MoMnP [P-62m] by r²SCAN -> net spin moment 0.00 μ_B/atom
NpB2O6 [C2] by r2SCAN+rVV10 -> volume 12.4 Å³ per atom
alpha-germanium monotelluride by r2SCANh -> net spin moment 0.00 μ_B/atom
tetragonal lithium ytterbium oxide [I4₁/amd, #141] by GGA-PBEsol -> non-f band gap (PBEsol, valence from the Hubbard-I limit) 4.3 eV
tetragonal CoLi₂OSe [I4/mmm, #139] by r²SCAN -> net spin moment 0.00 μ_B/atom
rhombohedral MgPtO₃ (magnesium platinum oxide) [R-3, #148] by r2SCAN+rVV10 -> net spin moment 0.00 μ_B/atom
tetragonal lanthanum copper oxysulfide [P4/nmm, #129] by r2SCANh -> ΔEf -2.33 eV/atom
SrGa4 [I4/mmm] by GGA-PBE -> D_calc 5.58 g/cc, energy relative to competing phases -49 meV atom⁻¹, cohesive energy 2.84 eV/atom, electronic density of states at the Fermi level N(EF) 0.24 per eV per atom
tetragonal AgBaC₃N₃ [P4/nmm, #129] by HSE06 -> theoretical minimum vertical gap between the valence and conduction bands 3.65 eV
rhombohedral SrSnN₂ (strontium tin nitride) [R-3m, #166] by r²SCAN -> ΔEf -0.41 eV/atom
hexagonal CNTa₂ [P6₃/mmc, #194] by r²SCAN -> D_calc 14.51 g/cc, energy relative to competing phases 116 meV atom⁻¹, cohesive energy 7.99 eV/atom, electronic density of states at the Fermi level N(EF) 0.25 per eV per atom
rhombohedral Eu-Pd-Au compound EuPdAu₄ [R3m, #160] by r²SCAN -> ΔEf -0.55 eV/atom
tetragonal Rb₂AgCuF₆ (rubidium silver copper fluoride) [P4/mbm, #127] by r²SCAN -> D_calc 4.89 g/cc, energy relative to competing phases 22 meV atom⁻¹, cohesive energy 3.59 eV/atom, electronic density of states at the Fermi level N(EF) 0.24 per eV per atom
hexagonal MnFe₂As₃ (manganese iron arsenide) [P6₃/mcm, #193] by GGA-PBE -> largest local moment 2.43 μ_B, saturation magnetization 0.00 T, magnitude of the spin polarization at the Fermi level 0.0 %, magnetic energy difference ΔE = E_other − EFM (lowest-energy other order) -3 meV per magnetic atom
orthorhombic CCl₃N [P2₁2₁2₁, #19] by r2SCAN+D4 -> net spin moment 0.00 μ_B/atom
monoclinic K₃NiO₅Si [C2/m, #12] by r²SCAN -> ΔEf -2.02 eV/atom